Task: estimate the PBEsol on HSE06 geometries result for a Si vacancy with added H (charge -1; 2.6 Å into the Si0.75Ge0.25 from the Si0.75Ge0.25/SiO2 interface at the channel's upper face; nearest its centre are H at 0.6 Å, Si at 2.0 Å and Si at 2.2 Å) in a stack of HfO2/SiO2 on Si0.75Ge0.25(001) strained to Si (remark: atoms' shifts narrowly missed their lab check; one small model of the interface; the alloy is an ordered stand-in).
Answer: defect-induced Si 2p core-level binding energy shift (initial-state approximation, single atom at 3.6 Å from the defect centre, 2nd highest in value of 3 groups there) -0.22 eV, initial-state contribution to the defect-induced Si 2p binding-energy shift ΔEB of an individual atom 3.6 Å from the defect center (algebraically largest of 3 distinct shifts at that distance) 0.11 eV, initial-state Si 2p binding energy shift due to the defect, for a single atom 3.7 Å from the defect centre -0.10 eV, initial-state Ge 2p binding energy shift due to the defect, for a single atom 3.8 Å from the defect centre -0.30 eV, initial-state Si 2p binding energy shift due to the defect, for a single atom 3.8 Å from the defect centre -0.13 eV and initial-state Si 2p binding energy shift due to the defect, for a single atom 4.2 Å from the defect centre -0.41 eV

Q: What does r2SCAN+rVV10 give for the reaction Si-O + CH3OH → Si-OCH3 + H-O of one molecule with one Si-O bond in carbon-doped oxide (SiCOH) with one CH3 per Si (amorphous Si22C22O33H66 model) (molecular precursor state at one scissile bond of 1.63 Å, chosen for a low-energy TS, Si to be attacked linked to 3 O and 1 C, leaving-group O linked to 2 Si at 132° to that bond) (remark: the glass is a bond-switching model)?
A: The distance of the departing oxygen atom from the attacked silicon atom is 1.64 angstrom, the distance of the molecule's oxygen atom from the attacked silicon atom is 3.36 angstrom, the O–H distance (O from the molecule, H the transferred atom) is 0.97 angstrom and the leaving O–transferred H separation is 1.82 angstrom.

Task: estimate the r2SCAN+rVV10 result for Sr-doped polar orthorhombic HfO2 (Pca2₁) with Sr on 6.25% of cation sites and charge-compensating vacancies on 3.12% of O sites (epitaxially strained to the (111) plane of the polar phase at 0% biaxial strain, in its own lowest-energy orientation, single Hf30Sr2O62 SQS).
Answer: effective coordination of Sr atoms 6.1, average bond length of Sr 2.446 angstrom, effective coordination of Hf atoms 6.5, average bond length of Hf 2.124 angstrom, effective coordination of O atoms 3.3 and average bond length of O 2.127 angstrom

Task: estimate the PW6B95-D3(BJ)//ωB97X-D3(BJ) result for an intermediate of the gas-phase ligand exchange Ni(CH2CHCH2)Cp + Ga(CH3)3 → Ni(CH3)Cp + Ga(CH2CHCH2)(CH3)2 (on the singlet surface, new bonds made with the old ones still present) (remark: not checked against measurements).
Answer: enthalpy at 298 K with respect to the infinitely separated reactants 34.1 kJ mol⁻¹